First-principles data

r2SCAN on r2SCAN+rVV10 geometries gives a Cl atom (bonded to 3 Ru of the surface) of reacted Si(nPr)Cl3 (split into C3H7Cl2Si (on Ru) and Cl (on Ru)) on Ru(0001) (clean surface) (surface coverage 0.99 nm⁻²) (remark: other products may be lower) a ground-state partial charge on Cl from Bader analysis of -0.48 e, a net Bader charge of the core-ionized chlorine atom, core-hole charge included of -0.04 e and an extra electrons in the adsorbate's Bader volumes with the core hole relative to the ground state (overestimate of charge transfer) of 0.61.
r2SCAN on r2SCAN+rVV10 geometries gives a Cl atom (bonded to Al; accepting 2 H bonds from N) of intact adsorbed AlMe2Cl on amorphous Si3N4 with 4.3 NH2 and 4.3 NH per nm² (coverage 0.86 per nm²) (remark: one small patch, and a learned potential made the glass; the surface is metastable, as it has a lower form) a ground-state partial charge on Cl from Bader analysis of -0.84 e, a net Bader charge of the core-ionized chlorine atom, core-hole charge included of -0.02 e and an extra electrons in the adsorbate's Bader volumes with the core hole relative to the ground state (overestimate of charge transfer) of 0.11.
r2SCAN on r2SCAN+rVV10 geometries predicts that a Cl atom (bonded to O of the surface) of reacted Cl2 (split into Cl (on O) and Cl (on Zr)) on bare, unpassivated (-111) surface of the monoclinic polymorph of ZrO2 (surface coverage 0.75 nm⁻²) (remark: other products may be lower; less sure, as electrons probably drifted into a level that the hole pulls down) has a net Bader charge of the core-ionized chlorine atom, core-hole charge included of 0.56 e and an extra electrons in the adsorbate's Bader volumes with the core hole relative to the ground state (overestimate of charge transfer) of 0.60.
r2SCAN on r2SCAN+rVV10 geometries gives a Cl atom (in Cl2Hf; bonded to Hf) of the adsorbed product of the step O-H* + O-HfCl3* → (O)2HfCl2* + HCl (earlier: HfCl4 binds at O-H and loses Cl as HCl) on hydroxylated α-Al2O3(0001) surface with 15.3 bridging OH groups per nm² (surface coverage 0.73 nm⁻²) (remark: the product may have lower forms) a ground-state partial charge on Cl from Bader analysis of -0.70 e, a net Bader charge of the core-ionized chlorine atom, core-hole charge included of 0.07 e and an extra electrons in the adsorbate's Bader volumes with the core hole relative to the ground state (overestimate of charge transfer) of 0.23.
r2SCAN on r2SCAN+rVV10 geometries predicts that a Cl atom (in Cl3Hf; bonded to Hf; Cl-Hf 2.43 Å; one of 2 alike) of the adsorbed product of the step O-H* + HfCl4 → O-HfCl3* + HCl on OH/H-terminated GaAs(110) (one OH on each top-layer Ga, one H on each top-layer As) (surface coverage 0.74 nm⁻²) (remark: the surface is metastable, as it has a lower form; the product may have lower forms) has a ground-state partial charge on Cl from Bader analysis of -0.69 e, a net Bader charge of the core-ionized chlorine atom, core-hole charge included of 0.05 e and an extra electrons in the adsorbate's Bader volumes with the core hole relative to the ground state (overestimate of charge transfer) of 0.18.
r2SCAN on r2SCAN+rVV10 geometries predicts that a Cl atom (bonded to Si; Cl-Si 2.14 Å; one of 2 alike) of intact adsorbed SiHCl3 on amorphous InGaZnO4 with 6.9 OH per nm² (coverage 0.86 per nm²) (remark: one small patch, and a learned potential made the glass; the surface is metastable, as it has a lower form; at best metastable, as a reacted form is lower; a bond of the surface opens) has a ground-state partial charge on Cl from Bader analysis of -0.75 e, a net Bader charge of the core-ionized chlorine atom, core-hole charge included of -0.03 e, an extra electrons in the adsorbate's Bader volumes with the core hole relative to the ground state (overestimate of charge transfer) of 0.18 and a peak-to-peak variation of the initial-state chlorine 2p3/2 shift among like atoms of 0.11 eV.
r2SCAN on r2SCAN+rVV10 geometries predicts that a Cl atom (in Cl2Hf; bonded to Hf; one of 2 alike) of the adsorbed product of the step O-H* + O-HfCl3* → (O)2HfCl2* + HCl (earlier: HfCl4 binds at O-H and loses Cl as HCl) on dimerized Si(100) (2×1) fully covered by OH/H pairs, one per dimer, with the OH groups in line along one side of the row (surface coverage 0.85 nm⁻²) (remark: the product may have lower forms) has a ground-state partial charge on Cl from Bader analysis of -0.62 e, a net Bader charge of the core-ionized chlorine atom, core-hole charge included of 0.11 e and an extra electrons in the adsorbate's Bader volumes with the core hole relative to the ground state (overestimate of charge transfer) of 0.24.
r2SCAN on r2SCAN+rVV10 geometries gives a Cl atom (bonded to Ta; Cl-Ta 2.26 Å) of intact adsorbed TaCl5 on amorphous SiO2 surface with OH at an areal density of 4.1 nm⁻² (surface coverage 0.69 nm⁻²) (remark: one small patch, and a learned potential made the glass; the surface is metastable, as it has a lower form) a ground-state partial charge on Cl from Bader analysis of -0.47 e, a net Bader charge of the core-ionized chlorine atom, core-hole charge included of 0.13 e and an extra electrons in the adsorbate's Bader volumes with the core hole relative to the ground state (overestimate of charge transfer) of 0.10.
r2SCAN on r2SCAN+rVV10 geometries gives a Cl atom (bonded to Mo, and to Ti of the surface; one of 4 alike) of intact adsorbed MoCl5 on TiN(100) (clean surface) (surface coverage 0.86 nm⁻²) (remark: may be in another magnetic state) a ground-state partial charge on Cl from Bader analysis of -0.62 e, a net Bader charge of the core-ionized chlorine atom, core-hole charge included of -0.04 e and an extra electrons in the adsorbate's Bader volumes with the core hole relative to the ground state (overestimate of charge transfer) of 0.70.
r2SCAN on r2SCAN+rVV10 geometries predicts that a Cl atom (in ClGa; bonded to Ga) of reacted GaCl3 (split into ClGa (on Cu) and 2 × Cl (on Cu)) on Cu(111) (clean surface) (surface coverage 1.14 nm⁻²) (remark: other products may be lower) has a ground-state partial charge on Cl from Bader analysis of -0.54 e, a net Bader charge of the core-ionized chlorine atom, core-hole charge included of 0.05 e and an extra electrons in the adsorbate's Bader volumes with the core hole relative to the ground state (overestimate of charge transfer) of 0.83.
r²SCAN predicts that the chlorine–vacancy complex (Cl_{O}–Vac_{O}) in cuprite Cu2O (charge +1, atom: Cl with 4 Cu at 2.14 to 2.28 Å, part of the defect) has a ground-state q_Bader(Cl) of -0.56 e.
r2SCAN on r2SCAN+rVV10 geometries gives a Cl atom (in Cl4Mo; bonded to Mo, and to W of the surface; one of 2 alike) of the adsorbed product of the step MoCl5 → MoCl4* + Cl* on bare W(110) (coverage 0.88 per nm²) (remark: the product may have lower forms) a ground-state partial charge on Cl from Bader analysis of -0.62 e, a net Bader charge of the core-ionized chlorine atom, core-hole charge included of -0.07 e, an extra electrons in the adsorbate's Bader volumes with the core hole relative to the ground state (overestimate of charge transfer) of 0.70 and a peak-to-peak variation of the initial-state chlorine 2p3/2 shift among like atoms of 0.06 eV.
r2SCAN on r2SCAN+rVV10 geometries predicts that a Cl atom (bonded to Si; accepting 2 H bonds from O; one of 2 alike) of intact adsorbed SiCl4 on hydroxylated (111) surface of MgO with a bridging OH coverage of 13.1 nm⁻² (surface coverage 1.09 nm⁻²) (remark: a bond of the surface opens) has a ground-state partial charge on Cl from Bader analysis of -0.74 e, a net Bader charge of the core-ionized chlorine atom, core-hole charge included of 0.00 e, an extra electrons in the adsorbate's Bader volumes with the core hole relative to the ground state (overestimate of charge transfer) of 0.13 and a peak-to-peak variation of the initial-state chlorine 2p3/2 shift among like atoms of 0.22 eV.
r2SCAN on r2SCAN+rVV10 geometries gives a Cl atom (bonded to Ta) of intact adsorbed TaCl5 on bare (001) surface of C54-TiSi2 (surface coverage 0.64 nm⁻²) (remark: the thin slab distorts; the surface is metastable, as it has a lower form; at best metastable, as a reacted form is lower) a ground-state partial charge on Cl from Bader analysis of -0.62 e.
r2SCAN on r2SCAN+rVV10 geometries gives a Cl atom (in Cl3Si; bonded to Si) of reacted SiCl4 (split into Cl3Si (on Hf and O) and Cl (on Hf)) on bare monoclinic HfO2(-111) (coverage 0.76 per nm²) (remark: other products may be lower) a ground-state partial charge on Cl from Bader analysis of -0.72 e, a net Bader charge of the core-ionized chlorine atom, core-hole charge included of 0.05 e and an extra electrons in the adsorbate's Bader volumes with the core hole relative to the ground state (overestimate of charge transfer) of 0.17.
r2SCAN on r2SCAN+rVV10 geometries predicts that a Cl atom (bonded to Al; accepting an H bond from N; one of 3 alike) of intact adsorbed AlCl3 on AlN(0001) slab with a mixed top termination of 75% Al–NH2 and 25% Al–NH3 (surface coverage 1.00 nm⁻²) (remark: the slab has an unscreened polarization field) has a ground-state partial charge on Cl from Bader analysis of -0.80 e, a net Bader charge of the core-ionized chlorine atom, core-hole charge included of 0.00 e and an extra electrons in the adsorbate's Bader volumes with the core hole relative to the ground state (overestimate of charge transfer) of 0.16.